Calculated properties

4H-SiC, Cl on the C site neighboring vanadium on the Si site, 4H polytype, charge +1, spin 3/2, on the quasi-cubic site of C and the quasi-cubic site of Si, about Cs symmetry, nucleus: Si with 4 C at 1.85 to 1.93 Å, 2.7 Å from the atom with the most spin, mean of 2 alike / HSE06 (remark: the isotropic part lacks core polarization) / ²⁹Si HFC A_xx (principal value of smallest magnitude): -11.3 MHz / intermediate-magnitude principal value of the ²⁹Si hyperfine tensor: -11.7 MHz / ²⁹Si principal hyperfine coupling constant of largest magnitude: -13.2 MHz